Simulation summary

Compound	Symmetry	Case	Theory	Result
ordered In0.25Al0.75As	P-43m	-	r2SCAN+rVV10	static k value 11.1
ZnSb2	I4122	-	HSE06 hybrid DFT	theoretical band-gap energy 0.00 eV
Na4Ti4SnO12	P3	-	r2SCAN meta-GGA	highest Γ-point phonon frequency without LO–TO splitting 881 1/cm; phonon frequency ω of the strongest Raman-active mode with 120 < ω < 400 cm⁻¹ 287 1/cm; scattering efficiency S of the strongest band at Raman shifts from 120 to 400 cm⁻¹ 224.0 10⁻⁹ per cm and steradian; combined scattering efficiency of all Raman peaks from 120 to 400 cm⁻¹ (longitudinal optical phonons omitted) 1176.4 10⁻⁹ per cm and steradian; integrated intensity of the strongest Raman peak between 120 and 400 cm⁻¹ relative to the whole spectrum 11 %
Na2CuSbSe3	P213	-	r2SCAN+rVV10	V/N 24.9 Å^3/atom
CsGeIBr2	P212121	-	r2SCAN+rVV10	average effective mass of the heavier carrier 1.91 m_0
BaSrNCl	P21/m	-	r2SCAN+rVV10	static k value 19.0
Cs2NiAs2	Cmcm	-	r2SCAN+rVV10	energy above the convex hull of competing phases -30 meV atom⁻¹
NaLi2H3	Immm	-	HSE06 hybrid DFT	theoretical minimum direct energy gap 4.40 eV
SrH2	Fm-3m	-	HSE06 hybrid DFT	theoretical band-gap energy 1.79 eV
SrAg2As2	I4/mmm	-	r2SCAN meta-GGA	theoretical band-gap energy 0.00 eV
cubic antiperovskite Sr3BiN	-	-	phonons at Γ and the response to a field (r2SCAN+rVV10)	low-frequency dielectric constant used as input to AMSET 27.9; effective polar phonon energy 29 meV
CaAuSi	P63/mmc	-	r2SCAN+rVV10, from the Fermi surface	mean plasma frequency 5.18 eV
NaAlSn	P4/nmm	temperature: 300	PET-OMAD, anharmonic (SCPH) (on a structure that the potential relaxed and DFT didn't)	MLIP-based SCPH lowest static phonon frequency of the superlattice at 300 K 28 1/cm; static frequency of the softest cell-doubling mode at 300 K (SCPH, machine-learned potential) 28 1/cm; anharmonicity metric σA (MLFF-based SCPH, T = 300 K) 0.28; MLIP-based SCPH lattice vibrational free energy at 300 K -38.5 meV atom⁻¹; lowest temperature of dynamical stability from SCPH with an MLIP 0.0 K
Li4P	P-6m2	-	r2SCAN meta-GGA	V/N 16.6 Å^3/atom
NiSiP2	I-42d	-	r2SCAN meta-GGA	net magnetization 0.00 μB per atom
CaRuSi	P4/nmm	element: Ca	r2SCAN+rVV10	principal component of the electric field gradient at the calcium nucleus -1.51 10²¹ V/m²; EFG asymmetry parameter η at Ca 0.00; calcium-43 nuclear quadrupole coupling constant 1.49 MHz; highest ⁴³Ca NQR frequency 0.32 MHz